Measurements on Hg3Te2I2 (monoclinic, C2/c) find a density of 7.508 g/cm³ (calculated from X-ray cell). With r2SCAN+rVV10, we obtain for Hg3Te2I2 (I212121) a volumetric mass density of 7.45 g/cm3, a formation energy with respect to competing phases of -47 meV per atom and an atomization energy per atom of 1.74 eV atom⁻¹.
Calculations on MgAgAl (Imma) with DFT-r2SCAN yield a volumetric mass density of 4.88 g/cm3, a formation energy with respect to competing phases of 10 meV per atom, an atomization energy per atom of 2.86 eV atom⁻¹ and a N(EF) of 0.21 per eV per atom.